Simulation summary

## amorphous indium gallium zinc oxide with an atomic ratio of In:Ga:Zn = 10:1:1, Ga atom (bonded to 5 O at 1.86 to 2.12 Å), defect-free, quenched sample 1
LAK on r2SCAN geometries results
remark: such values missed their lab check; a learned potential made the glass
⁷¹Ga C_Q: -22.3 MHz

## alpha-aluminum oxide [R-3c], Cr_Al center, net spin 4 μB at charge -1 and 5 μB at charge -2
DD-r2SCAN results
remark: such values missed their lab check
PL FWHM (0 K, hole capture, initial charge -2): 0.67 eV

## loss of one F atom from adsorbed Al(CH3)3F to the Rh(111) surface, leaving Al(CH3)3* and F*
harmonic transition-state theory on r2SCAN+rVV10//rev-vdW-DF2 results
remark: the same calculation in rev-vdW-DF2 missed its lab check on barriers; a bond is so stretched that an adsorbate may be little more than its pieces; a pose with a barely broken bond is lower; only an estimate, as no saddle converged; the slab's lower magnetic state isn't used
log10 k_f(200 °C) in s⁻¹: 10.7
log10 k_f(300 °C) in s⁻¹: 10.8
log10 k_f(400 °C) in s⁻¹: 11.0

## bare C54-TiSi2(001), O atom (bonded to N, and to Ti of the surface) of intact adsorbed N2O, coverage 0.64 per nm²
r2SCAN+rVV10 results
remark: the thin slab distorts; the surface is metastable, as it has a lower form; at best metastable, as a reacted form is lower
r(O-N): 1.38 Å
O–Ti bond length to the surface: 1.92 Å
height along the surface normal, measured from the adsorbate-free slab's topmost heavy atom: 1.8 Å